Simulation summary

Ag1 Ba1 Ga1 (P4/nmm, no. 129)
functional: HSE06
density of states within about 0.2 eV of the Fermi energy: 0.560 states/eV per atom
arithmetic mean of the Voigt and Reuss shear moduli: 9.18 GPa
VRH-averaged elastic modulus E: 23.68 GPa
C11: 51.44 GPa
C12: 9.18 GPa
C13: 17.03 GPa